DFT results

- freestanding ZrO2 membrane with (101) faces and 5 cation layers, derived from the tetragonal P42/nmc polymorph, indexed with a = 3.6 Å, b = 3.6 Å, c = 5.2 Å, coverage of 4 HF per 45 Å² on each surface: r²SCAN+rVV10 (remark: not checked against measurements) mean metal–ligand bond distance ⟨d⟩ in metal layer 1 numbered from the surface and averaged over the two faces 2.100 Å, mean metal–ligand bond distance ⟨d⟩ in metal layer 2 numbered from the surface and averaged over the two faces 2.153 Å, mean metal–ligand bond distance ⟨d⟩ in metal layer 3 numbered from the surface and averaged over the two faces 2.152 Å
- freestanding Hf0.5Zr0.5O2 membrane with (101) faces and 8 cation layers, derived from the polar oIII polymorph (Pca2_1), polar axis along c, alternating Hf and Zr planes, 1 H2O adsorbed on each surface and 1 H⁺ transferred from the positive to the negative surface per 37 Å² cell: r²SCAN+rVV10 (remark: not checked against measurements) layer-averaged bond length for cation layer 1 (layer 1 at the positive polar face) 2.075 Å, layer-averaged bond length for cation layer 2 (layer 1 at the positive polar face) 2.169 Å, layer-averaged bond length for cation layer 3 (layer 1 at the positive polar face) 2.152 Å, layer-averaged bond length for cation layer 4 (layer 1 at the positive polar face) 2.142 Å, layer-averaged bond length for cation layer 5 (layer 1 at the positive polar face) 2.141 Å, layer-averaged bond length for cation layer 6 (layer 1 at the positive polar face) 2.139 Å
- isolated slab with 16 metal-atom layers built from bulk P21/c HfO2 in the (110) orientation, clean surface: r²SCAN+rVV10 (remark: not checked against measurements) mean metal–ligand bond distance ⟨d⟩ in metal layer 1 numbered from the surface and averaged over the two faces 2.063 Å, mean metal–ligand bond distance ⟨d⟩ in metal layer 2 numbered from the surface and averaged over the two faces 2.122 Å, mean metal–ligand bond distance ⟨d⟩ in metal layer 3 numbered from the surface and averaged over the two faces 2.117 Å, mean metal–ligand bond distance ⟨d⟩ in metal layer 4 numbered from the surface and averaged over the two faces 2.124 Å, mean metal–ligand bond distance ⟨d⟩ in metal layer 5 numbered from the surface and averaged over the two faces 2.124 Å, mean metal–ligand bond distance ⟨d⟩ in metal layer 6 numbered from the surface and averaged over the two faces 2.125 Å